Simulation summary

polar o-phase (Pca21) Hf0.5Zr0.5O2(001) with RuAl(110) top and bottom contacts shorted together, 8 cation planes thick, ordered alloy, CsCl-type RuAl strained to fit the film, abrupt single-domain model, polarization counted from cubic fluorite, with 1/2 O removed for each outermost cation at its top interface, polarized toward the top interface, planes counted from the interface that the polarization points away from | r²SCAN+rVV10 (remark: not checked against measurements) | polar cation–anion off-centring along the film normal in cation layer 2: 0.28 Å | polar cation–anion off-centring along the film normal in cation layer 3: 0.29 Å | polar cation–anion off-centring along the film normal in cation layer 4: 0.29 Å | polar cation–anion off-centring along the film normal in cation layer 5: 0.30 Å | polar cation–anion off-centring along the film normal in cation layer 6: 0.30 Å | polar cation–anion off-centring along the film normal in cation layer 7: 0.29 Å